Simulation summary

Crystal	Space group	System	Method	Remark	Result	observed
stannite Cu2HgSiTe4	#121	-	r2SCAN	-	cell parameter a 6.151 Å; unit-cell parameter c 11.84 Å	a = 6.095 Å (tetragonal)
CdHg2Zn3Te6	#6	neutral Cd antisite on the Te site (site 1 of 6), 24 atoms per supercell	HSE06	-	calculated maximum gap around the Fermi energy 0.284 eV; calculated E_gap (HOMO-LUMO) 0.284 eV	-
BaSr3Zn2	P4mm	(110) surface, 5.5 Å film	vdW-DF	doubtful: it includes the strain energy of another functional's geometry	surface energy σ 0.63 J/m²	-
fluorite NpO2(110) slab	-	film 3.8 angstroms in thickness	r²SCAN+SOC	-	magnetic moment 0.96 Bohr magnetons per atom	-
Ba2YMoO6	Fm-3m	(110) surface, 8.8 Å film	HSE06	-	density of states N(E) averaged over approximately E_F ± 0.2 eV 0.381 states/eV per atom	-
PbCd2SeTe2	#8	-	r2SCAN	-	formation enthalpy -0.51 eV atom⁻¹	-
Ca3PtZn8	#166	neutral vacancy on the Ca sublattice (16-fold site), 48-atom supercell, referenced to the pure elements	MS-B86bl	doubtful: it includes the strain energy of another functional's geometry	defect formation enthalpy ΔH_f 1.69 eV	-
Al5NAs4	Cm	neutral As-on-Al antisite (site 2 of 5), 50-atom cell	r2SCAN	-	mean outward relaxation of the nearest neighbours around the defect 0.120 Å; maximum atomic displacement in the host lattice 0.206 Å	-